First-principles data

We ran PBEsol on In on the Sb site in Ca5Sb3 [P63/mcm, No. 193] (1 in 12) and found that its substitution energy E_sub is 1.71 eV. We ran PET-OMat-S+D3(BJ) (machine-learned potential) on CuAgZn4Al2Se8 [Cm] and found that its GH is 21.69 GPa, its Young's modulus (Voigt–Reuss–Hill average) is 58.18 GPa, its ω_max(Γ) of the simulation cell is 386.9 cm⁻¹, its E_mix (ref. AgZn2AlSe4 and CuZn2AlSe4, both Pm) is 3.092 meV atom⁻¹, its Voigt-Reuss-Hill Poisson ratio ν_VRH is 0.341 and its isotropic aggregate VP is 4.208 km/s.